| Crystal | Symmetry | System | Theory | Work function [eV] |
|---|---|---|---|---|
| ZrMoN2 | P-6m2, no. 187 | (11-20) surface, 8.8 Å thick film | PBEsol | 3.8 |